First-principles data

PBEsol gives LaPS (Pnma) (+3% uniaxial strain along [100]) (remark: doubtful: the gap is so narrow that the bands may be inverted) a hole effective mass (harmonic mean over directions) of 1.819 mₑ.
HSE06 predicts that Al3Hg2 (P-3m1, trigonal) has an atomic volume of 21.2 A^3/atom.
LDA gives AsB2In2P3 (P3m1, trigonal) a density of states within about 0.2 eV of the Fermi energy of 0.319 states/eV per atom.
rev-vdW-DF2 predicts that YAlCl6 (C2) (-1% biaxial strain in the (001) plane) has an atomic volume of 25.3 A^3/atom.
GFN1-xTB (tight binding) predicts that GeC (germanium carbide) (R3m, rhombohedral) has an atomic volume of 12.4 A^3/atom.
PBEsol predicts that FLiSeSr (P4/nmm, tetragonal) has a lowest zone-center optical phonon frequency (negative if imaginary) of 85.60 cm⁻¹, a ⟨ε_∞⟩ of 4.218, a n_∞ (orientational average) of 2.054 and an optical birefringence (extraordinary minus ordinary) of -0.137.
HSE06 gives NRu2Zr (P4/nmm, tetragonal) (in the ZrNb2N lattice) a computed energy band gap of 0.00 eV.
r2SCAN+rVV10 gives Au5SnAs2 (Immm) a computed energy band gap of 0.00 eV.
r2SCAN gives LaLu2O4 (Cmcm) a formation energy per atom of -3.54 eV atom⁻¹.
HSE06 gives Al2As5Ga3 (Imm2, orthorhombic) a computed direct band gap of 1.891 eV. Measurements on Al0.40Ga0.60As (alloy, F-43m) find a band gap of 1.92 eV (film, 296 K, band-edge photoluminescence peak energy, composition by AES).
MACE-MPA-0 (machine-learned potential) predicts that Co3PdTe8 (C2/m, monoclinic) has a formation energy per atom of -0.26 eV atom⁻¹.
HSE06+D3(BJ) gives C16H6N4O4 (P2_1, monoclinic) (pressurized to 3 GPa) (remark: doubtful: the cell isn't fully relaxed; without LO-TO splitting) a highest-frequency Γ mode without LO–TO splitting of 3349 cm⁻¹.